crystal; symmetry; theory; result
CaH6IrRb; F-43m; PBEsol; D_calc 4.78 g/cc
CdCu2La2; P4/mbm; PBEsol; "D_calc 7.44 g/cc; density of states at the Fermi level 0.90 per eV per atom"
Cd2(SO4)S; I-42d; r2SCAN; "D_calc 4.10 g/cc; signed distance to the hull of all other phases (positive above) 60 meV atom⁻¹; atomization energy per atom 3.72 eV atom⁻¹"
BaCoO6Si2; Pmmm; r2SCAN+U; "D_calc 5.51 g/cc; signed distance to the hull of all other phases (positive above) 567 meV atom⁻¹"
BaCaCu2Si2; P-3m1; r2SCAN; "D_calc 4.44 g/cc; signed distance to the hull of all other phases (positive above) 53 meV atom⁻¹; atomization energy per atom 3.90 eV atom⁻¹; density of states at the Fermi level 0.69 per eV per atom"
Br2I3LiNa2; C2/m; r2SCAN+rVV10; "D_calc 3.98 g/cc; signed distance to the hull of all other phases (positive above) 54 meV atom⁻¹; atomization energy per atom 2.60 eV atom⁻¹"
B2Ni3Sc; Imma; r2SCAN; "D_calc 6.62 g/cc; signed distance to the hull of all other phases (positive above) 0 meV atom⁻¹; atomization energy per atom 5.62 eV atom⁻¹; density of states at the Fermi level 0.55 per eV per atom"
B4CRe3; P-6m2; r2SCAN; "D_calc 13.69 g/cc; signed distance to the hull of all other phases (positive above) 110 meV atom⁻¹; atomization energy per atom 7.13 eV atom⁻¹; density of states at the Fermi level 0.28 per eV per atom"